Computed values

In6P2SbAs3 (Pm) by PBEsol => mixing energy relative to In3PAs2 and In3PSb2 in the Pmm2 structure 6.497 meV atom⁻¹
In3PSbAs (Pmm2) by HSE06+D4 (remark: doubtful: it includes the strain energy of another functional's geometry) => mixing energy relative to In3PAs2 and In3PSb2 in the Pmm2 structure 3.052 meV atom⁻¹